First-principles data

When Co2FePb [Fm-3m] is calculated with v2-sregTM, the N(E) within ~0.2 eV of E_F is 0.606 states/eV per atom, the Fermi velocity averaged over the Fermi surface is 3.246 10⁵ m/s, the electron spin polarization in an energy window around E_F is -46.08 % and the maximum spin magnetic moment on a single atom is 3.046 μ_B.
When AuScS2 [R-3m] is calculated with PET-OMAD-S (machine-learned potential), the lowest zone-center optical phonon frequency (negative if imaginary) is 74.53 cm^-1.